Computed values

| Formula | System | Functional | Remark | Result |
|---|---|---|---|---|
| aqueous reaction of water with the SiO2 model cluster Si(OH)2F-OSi(OH)3 that breaks the Si–O bond | extra explicit H2O: 3, medium: pure water, mechanism: associative | ωB97M-V/SMD//B3LYP-D4 | this method missed its lab check | gas-phase electronic energy component of the Gibbs free energy of activation at 25 °C -24.4 kJ mol⁻¹; ΔΔG‡_solv (continuum model, 25 °C) -0.5 kJ mol⁻¹; ΔZPE‡ at 25 °C 19.7 kJ mol⁻¹; thermal correction to ΔH‡ at 25 °C (ZPE not included) -8.2 kJ mol⁻¹; entropic contribution (−TΔS‡) to the Gibbs free energy of activation at 25 °C 64.2 kJ mol⁻¹ |
| wurtzite AlN with Zn on 16.7% of the cation sites and Hf on 16.7% of the cation sites | (0001) film at 0% biaxial strain, one quasi-random Al32Zn8Hf8N48 cell, single domain | r2SCAN+rVV10 | not checked against measurements | stiffness coefficient C11 321 GPa; stiffness coefficient C12 144 GPa; stiffness coefficient C13 124 GPa; stiffness coefficient C33 266 GPa; stiffness coefficient C44 95 GPa |
| Cl-atom loss on electron ionization of gaseous ZnCl2 (products: ZnCl⁺ + Cl + 2 e⁻) | - | r2SCAN-D4//ωB97X-D3(BJ) | not checked against measurements | thermochemical reaction threshold ΔE(0 K) 13.49 eV |
| an extra Na atom in hydrogenated amorphous silicon nitride (SiN:H) with 20% H | charge +1, mean over cells | DFT (r2SCAN) | the glass is a bond-switching model; the guest binds to a flaw of the glass in some cells | QTAIM charge of Na at the start of migration 0.89 e; total magnetization at the starting point of the migration path 0 μ_B; first-neighbor distance of Na at the starting point of the migration path 2.38 Å; network deformation energy of the glass in the initial configuration of the diffusion hop 0.44 eV |
| rhodium cluster containing 5 atoms, supported on tantalum(110) | unreacted adsorbed state | RPBE | the same calculation in r2SCAN+rVV10 missed its lab check | energy of the heaped or upright form less the flat-lying form 3.37 eV |
| propane adsorbed on hydroxylated α-Al2O3(0001), with 15.3 bridging OH per nm² | undissociated, 0.73 molecules/nm² | ωB97M-V//r2SCAN+rVV10 | not checked against measurements | energy of adsorption, negative when adsorption is favorable -0.37 eV |
| gaseous SnCl3(OH) | name: trichloro(hydroxo)tin | ωB97M-V without VV10//ωB97X-D3(BJ) | - | μ_tot 1.29 D |
| F-loss channel forming RhF4⁻ in DEA to gaseous RhF5 | - | CCSD(T)//ωB97X-D3(BJ) | not checked against measurements; a large triples correction | thermochemical reaction threshold ΔE(0 K) -3.59 eV |